Calculated properties

crystal  symmetry  system  theory  result
Ti₂CuAl₃  P6₃/mmc  neutral titanium-on-aluminum antisite, 36-atom supercell  DFT (r2SCAN)  mean radial displacement of the defect's first coordination shell (positive outward) 0.003 Å; maximum change in position of a host atom 0.053 Å
W₃Cr₂N₅  P6̄m2  vanadium dopant on a tungsten site (site 2 of 2), 1 in every 12 substituted  DFT (r2SCAN)  lattice parameter along the a axis 2.800 Å; c-axis length 13.71 Å; average bond length at the dopant site (6 nearest neighbors) 2.153 Å; volume change per atom -0.803 %
Pt₄Au  I4/m  (110) facet, 13.3 Å slab  DFT (PBEsol)  E_surf 2.31 J m⁻²
RbSrSb  P4/nmm  -  hybrid DFT (HSE06)  hole effective mass (harmonic mean over directions) 0.994 m_0; polycrystalline shear modulus in the Voigt-Reuss-Hill approximation 7.19 GPa; VRH-averaged elastic modulus E 18.79 GPa; elastic stiffness constant C11 31.83 GPa; elastic stiffness constant C12 3.06 GPa; elastic stiffness constant C13 12.30 GPa